Benchmark for Y2WO6 (P2/c)

### Formation energy
| source | value | notes |
|---|---|---|
| DFT-HSE06 | -3.134 eV/atom | calculated |
| DFT-r2SCAN | -3.321 eV/atom | calculated |
| r²SCANh | -3.32 eV/atom | calculated |
| r²SCAN+rVV10 | -3.375 eV/atom | calculated |
| measured | -2929 kJ/mol, or -3.373 eV/atom | formation enthalpy |